Simulation summary

formula	symmetry	method	result
KIn2ClBr2	#139	PBEsol	lowest optical phonon frequency at Γ (imaginary shown as negative) 14.74 1/cm; average electronic part of the relative permittivity 5.348; mean long-wavelength refractive index 2.313
Nb8Co	#139	r2SCAN	lowest optical phonon frequency at Γ (imaginary shown as negative) 106.5 1/cm
Co2Pt5Ni3	C2/m	EAM (force field)	lowest optical phonon frequency at Γ (imaginary shown as negative) 62.00 1/cm
Ag2B2SSe3	#5	PET-MAD-S 1.6 (machine-learned potential)	lowest optical phonon frequency at Γ (imaginary shown as negative) 40.09 1/cm
Sr2Zn6Ga3	#189	PBEsol	lowest optical phonon frequency at Γ (imaginary shown as negative) 67.26 1/cm
Sc5Ru4Au	#123	PBEsol	lowest optical phonon frequency at Γ (imaginary shown as negative) 47.14 1/cm
Li2ZnGeO4	#31	rigid-ion Morse (force field)	lowest optical phonon frequency at Γ (imaginary shown as negative) 101.7 1/cm
Y3CuO6	#2	PBEsol	lowest optical phonon frequency at Γ (imaginary shown as negative) 92.23 1/cm
IrNi5Zn6	Cmmm	PET-OMat-S (machine-learned potential)	lowest optical phonon frequency at Γ (imaginary shown as negative) 55.49 1/cm
TiRuCoAl	#216	PBEsol	lowest optical phonon frequency at Γ (imaginary shown as negative) 248.0 1/cm
In3Al2P4As	Imm2	PET-MAD-S 1.6 (machine-learned potential)	lowest optical phonon frequency at Γ (imaginary shown as negative) 55.39 1/cm
Pd2Au3In8	#65	LDA	lowest optical phonon frequency at Γ (imaginary shown as negative) 24.65 1/cm